First-principles data

amorphous Si3N4 with 4.3 NH2 and 4.3 NH per nm², reaction N-H* + Ru(cymene)(chd) → N-Ru(cymene)(chd·H)* (Ru(cymene)(chd) = (1,3-cyclohexadiene)(p-cymene)ruthenium) at a full inhibitor layer of acetic acid (bound by AcOH + NH2* → C2H3O2* + NH3; 4.3 per nm²), less one molecule per cell,, 1.16 nm² cell, gas at 10 Pa by transition-state theory on r2SCAN+rVV10 (remark: not checked against measurements; a spectator ligand has slipped on or left its metal; an unconfirmed saddle; its edge-sharing tetrahedra may be unusually reactive; one patch of a glass that a learned potential made; the slab has a lower form; with estimated vibrations) => E$_{a}$(from adsorbed state, 250 °C) in the Arrhenius rate law 2.21 eV, log10 of the forward prefactor in s⁻¹ at 250 °C, with the adsorbed state as the initial state 14.2, log10(k/s⁻¹) from the adsorbed state at 250 °C -7.0, log10 of the back-reaction rate constant in s⁻¹ at 250 °C 4.8, log10 of the site-normalised forward rate (s⁻¹) at 250 °C, reverse step neglected -12.6
amorphous SiO$_{2}$ surface with an OH density of 4.1 nm⁻², reaction [C4H10O2Si]H* + RuO4 → [C4H10O2Si]ORuO2(OH)* at a full inhibitor layer of butyltrihydroxysilane (bound by Si(nBu)(OH)3 + H* → SiC4H11O2* + H2O; 2.8 per nm²), 1.45 nm² supercell, gas pressure 10 Pa by transition-state theory on HSE06-D3(BJ)//r2SCAN+rVV10 (remark: not checked against measurements; one patch of a glass that a learned potential made; the slab has a lower form; with estimated vibrations) => E$_{a}$(from adsorbed state, 250 °C) in the Arrhenius rate law 1.09 eV, log10(k/s⁻¹) from the adsorbed state at 250 °C 1.8, log10 of the back-reaction rate constant in s⁻¹ at 250 °C -7.7, log10 of the site-normalised forward rate (s⁻¹) at 250 °C, reverse step neglected -5.8
clean (110) facet of W, reaction Hf(NMe2)4 → C8H23HfN4* + H* (by C-H scission; Hf(NMe2)4 = tetrakis(dimethylamido)hafnium) at a full inhibitor layer of aniline (bound by aniline → C6H6N* + ½ H2; 2.0 per nm²), 1.48 nm² supercell, gas pressure 10 Pa by transition-state theory on r2SCAN+rVV10 (remark: not checked against measurements; its electronic state is in doubt; with estimated vibrations) => E$_{a}$(from adsorbed state, 250 °C) in the Arrhenius rate law 0.34 eV, log10 of the forward prefactor in s⁻¹ at 250 °C, with the adsorbed state as the initial state 8.5, log10(k/s⁻¹) from the adsorbed state at 250 °C 5.3
amorphous Al$_{2}$O$_{3}$ surface with an OH density of 7.2 nm⁻², reaction O-H* + HfCl4 → O-HfCl3* + HCl at a full inhibitor layer of ethanol (bound by EtOH + OH* → C2H5O* + H2O; 5.4 per nm²), less one molecule per cell,, 1.11 nm² supercell, gas pressure 10 Pa by transition-state theory on rev-vdW-DF2//r2SCAN+rVV10 (remark: not checked against measurements; one patch of a glass that a learned potential made; the slab has a lower form; with estimated vibrations) => E$_{a}$(from adsorbed state, 250 °C) in the Arrhenius rate law 0.97 eV, log10(k/s⁻¹) from the adsorbed state at 250 °C 3.7, log10 of the back-reaction rate constant in s⁻¹ at 250 °C 11.9, log10 of the reactive uptake coefficient at 250 °C -1.9
bare Ru(0001), reaction Ru(tmm)(CO)3 → C7H5O3Ru* + H* (by C-H scission; Ru(tmm)(CO)3 = tricarbonyl(trimethylenemethane)ruthenium) at a full inhibitor layer of 1,3-dimethylimidazol-2-ylidene (bound by IMe → C5H7N2* + ½ H2; 3.8 per nm²), 1.57 nm² cell, gas at 10 Pa by transition-state theory on r2SCAN+rVV10 (remark: not checked against measurements; from a constrained structure, not a true saddle; with estimated vibrations) => E$_{a}$(from adsorbed state, 250 °C) in the Arrhenius rate law 3.98 eV, log10 of the forward prefactor in s⁻¹ at 250 °C, with the adsorbed state as the initial state 12.5, log10(k/s⁻¹) from the adsorbed state at 250 °C -25.9, log10 of the reactive uptake coefficient at 250 °C -39.3
clean TiN(100), reaction [C5H4N]* + Ru(EtCp)(dmpd) → dmpd* + [C5H4N]Ru(EtCp)* (Ru(EtCp)(dmpd) = (2,4-dimethylpentadienyl)(ethylcyclopentadienyl)ruthenium) at a full inhibitor layer of pyridine (bound by pyridine → C5H4N* + ½ H2; 4.5 per nm²), 1.78 nm² supercell, gas pressure 10 Pa by transition-state theory on rev-vdW-DF2//r2SCAN+rVV10 (remark: not checked against measurements; from a constrained structure, not a true saddle; with estimated vibrations) => E$_{a}$(from adsorbed state, 250 °C) in the Arrhenius rate law 7.46 eV, log10(k/s⁻¹) from the adsorbed state at 250 °C -58.3, log10 of the reactive uptake coefficient at 250 °C -73.0